DFT results

formula; space group; case; functional; remark; result
Zr3ZnIn2; P4/mmm; -; HSE06; -; calculated band gap Eg 0.00 eV
VIr; Cmcm; -; vdW-DF-C09; -; calculated band gap Eg 0.00 eV
Ba4Se3SI4; C2; -; PBEsol; -; formation energy from the elements -1.70 eV per atom
Na2ZnSiTe4; I-4; -; PBEsol; -; static dielectric constant ε0 11.3
La4Pt2CuAg5; Fmm2; -; BEEF-vdW; -; volume per atom 24.6 Å³/atom
PtSnTe3S; P3m1; uniaxial strain ε = +0.5% along [11-20]; r2SCAN+rVV10; -; volume per atom 26.3 Å³/atom
In3AlAs2SbP; Cm; -; PBEsol+D3(BJ); doubtful: the gap is so narrow that the bands may be inverted; hole effective mass (harmonic mean over directions) 0.097 m_e
KCsMg2P2; P4mm; -; PBEsol; -; "frequency of the lowest Γ-point optical mode (negative values denote imaginary frequencies) 73.33 cm⁻¹; orientation-averaged phonon thermal conductivity at 300 K 2.726 W/(m·K); κL (⊥ c, 300 K) 3.708 W/(m·K); κph ∥ c at 300 K 0.761 W/(m·K); κl,avg (300 K, no isotope scattering) 2.752 W/(m·K)"
PtPd3; R-3m; -; HSE06; -; volume per atom 14.9 Å³/atom
RbNaAg4Au2S4; C2/m; -; BLYP; -; volume per atom 29.5 Å³/atom
BaSrZn2; P4/mmm; -; HSE06; -; calculated band gap Eg 0.00 eV
Rb2ZrBr6; Fm-3m; at the lattice parameters of Rb2ZrCl6; HSE06; -; calculated smallest direct gap 3.738 eV